According to RPBE//rev-vdW-DF2, the reaction Si3H8* → SiH3SiHSiH3* + H* on Ni/Si-terminated NiSi(111) precovered with 1.9 acac per nm² (1.54 nm² cell, acac: acetylacetonate) (remark: any barrier to entering the layer is left out) has an energy of the transition state relative to the gas-phase reactant of 0.90 eV.

According to RPBE//rev-vdW-DF2, CH3OH* → CH3* + OH* on Si/Ti-terminated Ti5Si3(0001) (remark: not checked against measurements; the program warned about an electronic state) has a reaction energy (each species adsorbed separately) of -2.67 eV.

According to DD-r²SCAN, a vanadium atom occupying a Zn lattice site in wurtzite OZn (space group P63mc, #186) (lowest-energy configuration for each charge state) (remark: not checked against measurements) has a lowest principal value of the elastic dipole (positive if it expands the crystal) (charge +3, Fermi level at the valence band top) of 11.3 eV, a middle principal value of the elastic dipole (positive if it expands the crystal) (charge +3, Fermi level at the valence band top) of 15.3 eV and a highest principal value of the elastic dipole (positive if it expands the crystal) (charge +3, Fermi level at the valence band top) of 15.3 eV.

According to r²SCAN+rVV10, the band of the bend of CH bonded to two C and Hf (mixed with the C-C stretch of CH bonded to two C and Hf; the 4th highest in wavenumber of 6 such; 4 modes per cell) at the reacting site after the step O-H* + HfCp2Me2 → O-Hf(C5H5)2Me* + CH4 on (101)-oriented alpha-cristobalite SiO2 with 4.9 Q3 Si-OH surface sites per nm² (slab model with a cell area of 1.6 nm²) (remark: not checked against measurements; the product may have lower forms) has an infrared intensity (per cell, field normal to the surface) of 120 km/mol.

According to r²SCAN+rVV10, tetragonal (P42/nmc) Hf0.25Zr0.75O2 with Si on 3.12% of the cation sites (stress-free, one quasi-random Zr24Hf7SiO64 cell) (remark: this method missed its lab check) has a mean static permittivity (at fixed strain) of 46.6, a lowest principal static permittivity (at fixed strain) of 19.4, a middle principal static permittivity (at fixed strain) of 60.0 and a highest principal static permittivity (at fixed strain) of 60.4.

According to RPBE//rev-vdW-DF2, fluorine transfer from adsorbed SiF3I to the Si-terminated HfSi(210) surface (b < c < a setting) to form adsorbed SiF2I (remark: not checked against measurements) has a reaction energy (each species adsorbed separately) of -1.16 eV.

At the r2SCAN level, Nb_Zr in zircon-type O4SiZr (remark: this charge state isn't settled) shows a Bader charge of the Nb atom (defect charge +1) of 2.97 e, a Bader charge of the Nb atom (defect charge 0) of 2.61 e and a Bader charge of the Nb atom (defect charge -1) of 2.29 e.

At the HSE06 level, Al_Hf–Sn_Hf in monoclinic HfO2 (space group P21/c, #14) (charge 0, spin 1/2, about C1 symmetry, nucleus: O with 3 Hf at 2.03 to 2.16 Å, 2.92 Å from the atom with the most spin) (remark: a lower, rearranged state exists) shows a net p spin on the atom (in its PAW sphere) of 0.023 electrons.

At the RPBE//rev-vdW-DF2 level, CH3CHI adsorbed on Ru(0001) precovered with 3.1 Me-amd per nm² (1.59 nm² cell, Me-amd: N,N'-dimethylacetamidinate) (remark: the same calculation in rev-vdW-DF2 missed its lab check on clean surfaces) shows a formation energy (against CH4(g), HI(g) and H2(g)) of 5.07 eV.

At the rev-vdW-DF2 level, CoCl adsorbed on (110)-oriented, Al/Co-terminated CoAl after prior adsorption of 6.6 Cl atoms per nm² (periodic surface cell of 0.91 square nanometres) (remark: this method missed its lab check on clean surfaces) shows a formation energy (against Co(s), HCl(g) and H2(g)) of 0.34 eV.

According to RPBE on rescaled rev-vdW-DF2 geometries, substitutional Sc at a site 3.1 Å below the W(100) surface (remark: the same calculation in rev-vdW-DF2 missed its lab check on pure metals) has a substitution energy (Sc taken from solid Sc, W returned to solid W) of 0.28 eV and a segregation energy (from the like site 4.6 Å deep, negative if this site is favored) of -0.50 eV.

At the optB88-vdW on rev-vdW-DF2 geometries level, an ordered monolayer of the phosphonic acid C8H19O3P (R-PO(OH)2 → RPO3* + H2, R = octyl) on bare Ta(110) (3.72 molecules per nm², 2 per cell) (remark: this kind of calculation missed its lab check; such changes were mostly too negative; noisy by about 0.05 eV) shows a change in work function on coating of -2.32 eV.

At the HSE06 level, C_Ge–N_Ge in alpha-Ge (at the measured lattice, charge -2, spin 1/2, about C1 symmetry, nucleus: C with 1 N at 1.24 Å and 2 Ge at 2.05 to 2.10 Å, part of the defect, 4.3 Å from the atom with the most spin) (remark: probably depends on the cell's size) shows an isotropic ¹³C hyperfine coupling a of 2.04 MHz, an axial ¹³C hyperfine coupling b (A∥ = a + 2b) of -0.16 MHz, a net spin on the atom (in its Voronoi cell) of 0.003 electrons and a net p spin on the atom (in its PAW sphere) of 0.001 electrons.

At the rev-vdW-DF2 level, the dissociation of adsorbed IrCl(CO)3 into adsorbed Ir(CO)3 and Cl on C2H5-precovered Al/Ir-terminated IrAl(110) (3.9 C2H5/nm²) (periodic surface cell of 1.02 square nanometres) (remark: this method missed its lab check on clean surfaces' barriers; the saddle has no imaginary mode on a rigid slab) shows an activation barrier from the adsorbed reactant of 0.33 eV.

According to LAK on r²SCAN geometries, BAs:Sn (F-43m, [Sn] = 2.3×10²¹ cm⁻³, 6.25% of the B sublattice) (periodic neutral impurities, r2SCAN lattice of the undoped host, spin-orbit coupling neglected) (remark: the same calculation in HSE06 missed its lab check) has an optical effective mass of the electrons of 0.427 m_e and a unscreened plasma energy of 2.72 eV.

At the G0W0@ωB97X-D3(BJ)//ωB97X-D3(BJ) level, gaseous CuCp(py) (name: (cyclopentadienyl)(pyridine)copper) (remark: not checked against measurements) shows a binding energy of occupied level 7 (counted from the highest, with levels of like energy grouped) of 11.4 eV, a binding energy of occupied level 8 (counted from the highest, with levels of like energy grouped) of 11.9 eV, a binding energy of occupied level 9 (counted from the highest, with levels of like energy grouped) of 11.9 eV, a binding energy of occupied level 10 (counted from the highest, with levels of like energy grouped) of 12.5 eV, a binding energy of occupied level 11 (counted from the highest, with levels of like energy grouped) of 12.6 eV and a binding energy of occupied level 12 (counted from the highest, with levels of like energy grouped) of 13.8 eV.